Simulation summary

Within PET-OMat-S (machine-learned potential), the (100) Cd2Cu9Pr surface in P4/mbm (8.3 Å thick layer) is found to have a surface energy of 1.33 J/m2.

the (11-20) Zn2BeMgTe4 surface in P3m1 (4.2 Å thick layer) was studied in MACE-MPA-0 (machine-learned potential), where its surface energy equals 0.17 J/m2.

the (100) SnIn2ZnSb4 surface in I-42m (16.0 Å thick layer) was studied in MS0 (remark: doubtful: it includes the strain energy of another functional's geometry), where its surface energy equals 0.71 J/m2.

the (001) AuTi2 surface in I4/mmm (5.6 Å thick layer) was studied in r²SCAN-L, where its surface energy equals 2.81 J/m2.

the (11-20) Cu2ScCaGe2 surface in P-3m1 (6.3 Å thick layer) was studied in DFT (r2SCAN), where its surface energy equals 1.44 J/m2.

the (110) Al4PtRh3 surface in P4/mmm (8.3 Å thick layer) was studied in hybrid DFT (HSE06) (remark: doubtful: it includes the strain energy of another functional's geometry), where its surface energy equals 1.86 J/m2.

Within SevenNet-l3i5 (machine-learned potential), the (010) Zr6C2O surface in Pnnm (11.3 Å thick layer) is found to have a surface energy of 1.28 J/m2.

the (100) CuWTi surface in P4/nmm (4.7 Å thick layer) was studied in vdW-DF (remark: doubtful: it includes the strain energy of another functional's geometry), where its surface energy equals 2.67 J/m2.

The (001) surface of La4Y4Sc in I4/mmm (10.1 Å film) was studied in MACE-MPA-0 (machine-learned potential), where its surface energy equals 0.80 J/m2.

the (0001) Ni3PtCo3 surface in P6_3/m (4.1 Å thick layer) was studied in EAM (force field), where its surface energy equals 2.14 J/m2.

Within DFT (LDA), the (110) Al5NiCoRu3 surface in P4mm (4.2 Å thick layer) (remark: doubtful: it includes the strain energy of another functional's geometry) is found to have a surface energy of 2.77 J/m2.

Within PET-OMat-S (machine-learned potential), the (001) Cu3Pd8 surface in C2/m (9.4 Å thick layer) is found to have a surface energy of 1.69 J/m2.

the (100) Ba4PI5 surface in C2/m (10.1 Å thick layer) was studied in r²SCAN+rVV10 (remark: doubtful: it includes the strain energy of another functional's geometry), where its surface energy equals 0.15 J/m2.

Within DFT (PBEsol), the (001) surface of Ca2BiF in P4/nmm (8.8 Å film) is found to have a surface energy of 0.47 J/m2.

Within AM05, the (100) NiMn3 surface in I4/mmm (3.5 Å thick layer) is found to have a surface energy of 3.60 J/m2.

the (11-20) Co3Mn surface in P-6m2 (3.7 Å thick layer) was studied in PET-OMat-S (machine-learned potential), where its surface energy equals 2.51 J/m2.